As4 Co2 Ge2 Os1(011) surface in No. 14, no spin by r2SCAN => WF 4.8 eV
potassium scandium sulfide K3Sc8S12 in No. 10, (001) surface by r2SCAN => WF 1.3 eV
BiNb2S4 in R-3m, (0001) surface by r2SCAN+rVV10 => WF 6.0 eV
Pt4Ge in Cmmm, (131) surface by r2SCAN => WF 5.4 eV
BeW2N4 in R-3m, (0001) surface by r2SCAN+rVV10 => WF 7.1 eV
ordered Zr3Ge0.5Si0.5(100) surface in No. 81 by r2SCAN => WF 3.5 eV
Y2ZrC2 in P-3m1, (10-14) surface by r2SCAN+rVV10 => WF 3.5 eV
yttrium palladium germanide Y2PdGe6 in No. 12, (001) surface by r2SCAN => WF 5.1 eV